Computed values

C14 CaMg2 | DFT (PBE) | density of states within about 0.4 eV of the Fermi level: 0.680 states/eV per atom
orthorhombic MoN6W5 [No. 44], +3% biaxial strain in the (001) plane | DFT (r2SCAN) | density of states within about 0.4 eV of the Fermi level: 0.390 states/eV per atom | energy relative to the unstrained cell: 41.16 meV/atom | mean in-plane stress, positive in tension: 19.73 GPa
monoclinic NiSi4Ti [No. 13], at 5 GPa | DFT (PBE) | density of states within about 0.4 eV of the Fermi level: 0.343 states/eV per atom
tetragonal InMoS8SnY [No. 119], at 1.5 GPa | DFT (PBEsol) (remark: doubtful) | density of states within about 0.4 eV of the Fermi level: 0.179 states/eV per atom